Task: estimate the DFT-r2SCAN result for TlCuO (P4322, #95).
Answer: directional harmonic mean hole mass ⟨1/mh*⟩⁻¹ 1.822 m₀

Q: What does DFT (LDA) give for GeTiO3 (Pm-3m) (remark: doubtful)?
A: The directional harmonic mean hole mass ⟨1/mh*⟩⁻¹ is 1.414 m₀.